First-principles data

r²SCAN+D3(BJ) predicts that NbW3O8 (R3m) has a density of states within about 0.4 eV of the Fermi energy of 0.120 states/eV per atom and a maximum phonon frequency at Γ (simulation cell) of 741.5 cm⁻¹.
DD-RSH-CAM gives MgSiO3 (C2/m, monoclinic) (+2.4% isotropic strain within the (001) plane) a calculated E_gap of 8.55 eV. When unstrained MgSiO3 (enstatite, Pbca) is measured, the band gap is 8.8 eV (300 K, normal-incidence specular reflectance).
r2SCAN meta-GGA gives Cs4Cu4Te3Se (Cm, monoclinic) (uniaxial [100] strain of -4.5%) a calculated E_gap of 1.81 eV.
DFT-LDA predicts that TiMnTe4 (P-3m1, trigonal) has a density of states within about 0.2 eV of the Fermi energy of 0.664 states/eV per atom, a spin polarization near the Fermi level of -24.42 % and a largest single-site spin moment (m_max) of 2.844 μB.
PET-MAD-S 1.6+D3(BJ) (machine-learned potential) predicts that CsRbKBi (F-43m, cubic) has a V/N of 42.2 Å³/atom.
HSE06 hybrid DFT gives Pb2Sb2O4BrCl (Amm2, orthorhombic) (uniaxial [001] strain of -1.6%) a calculated direct gap E_g,dir of 2.771 eV.
revTPSS predicts that LaNiGe (I41md, tetragonal) (at the lattice parameters of LaIrGe) has a density of states within about 0.2 eV of the Fermi energy of 0.836 states/eV per atom.
DFT-LDA gives Na2LiAg2AuC6 (C2) a formation energy of 0.63 eV per atom.
HSE06 hybrid DFT predicts that BaSn3Pd (I4mm, tetragonal) has a formation energy of -0.72 eV per atom.
r2SCAN meta-GGA predicts that Mg2Zn3S3Te2 (R3m, rhombohedral) (uniaxial [1-100] strain of +2%) has a V/N of 24.6 Å³/atom.
HSE06 hybrid DFT predicts that In3Al2P2As3 (Imm2) (+3% shear strain between [100] and [001]) (remark: without LO-TO splitting) has an ω_max(Γ) of 404 cm⁻¹.
rVV10 gives SiSe2F5 (C2/m, monoclinic) (shear strain of +2.25% between the [100] and [010] directions) a lowest optical phonon frequency at Γ (imaginary shown as negative) of 50.09 cm⁻¹.
DD-RSH-CAM predicts that Sr2IrH5 (I4mm) has a calculated direct gap E_g,dir of 1.606 eV.
r²SCAN+D3(BJ) gives GaCl2Br (C2/m, monoclinic) (external pressure of 3 GPa) a longest center-to-vertex distance in the Br coordination polyhedron of 2.256 angstrom and a relative change in volume ΔV/V_0 of -16.31 %.
r2SCAN meta-GGA predicts that MoPt6Zn (P4/mmm, tetragonal) has a ρ_calc of 18.43 g/cc, an average distance from each atom to its closest neighbor of 2.751 angstrom, a length of lattice vector a of 3.922 angstrom, a c lattice constant of 7.804 angstrom and a mean distance between the platinum site and the 12 closest atoms of 2.769 angstrom.
rMS-RPBEl gives MgSc4Zr (P4/mmm, tetragonal) a V/N of 24.7 Å³/atom.
HSE06 hybrid DFT gives YV2Ge2 (I4/mmm, tetragonal) a calculated E_gap of 0.00 eV.
DFT (PBEsol) gives chalcopyrite BeSiN2 (I-42d, tetragonal) a bulk elastic modulus of 230 GPa.
r²SCAN+SOC gives Ti4AuSiC2 (P-6m2, hexagonal) a calculated E_gap of 0.00 eV.
r²SCAN+D3(BJ) predicts that Al4Se3SCl4 (P3m1, trigonal) (remark: doubtful) has an orientationally averaged effective hole mass (harmonic average) of 1.292 m0.
DFT (PBEsol) predicts that VW3 (Immm, orthorhombic) has a bulk elastic modulus of 293 GPa.
r2SCAN meta-GGA gives In2BP3 (I-4m2, tetragonal) (uniaxial [001] strain of +3%) (remark: without LO-TO splitting) an ω_max(Γ) of 609 cm⁻¹.
r2SCAN meta-GGA gives Ru2Ni (P-3m1, trigonal) ((0001) in-plane biaxial strain of +2.4%, no out-of-plane cell relaxation) a basal-plane ρλ of 4.002 10⁻¹⁶ Ω m², a bulk resistivity × MFP, c direction of 6.411 10⁻¹⁶ Ω m², an E(ε) − E(0) of 30.24 meV per atom and an average in-plane normal stress (+ tensile, − compressive) of 14.94 GPa.
HSE06 hybrid DFT predicts that BeAu2 (I4/mmm) has a calculated E_gap of 0.00 eV.